Crystal & Space group & System & Method & Remark & Surface energy per unit area [J/m²] \\
\hline
Ti2Ag & I4/mmm & (110) surface, 10.4 Å film & WC & doubtful: it includes the strain energy of another functional's geometry & 2.04 \\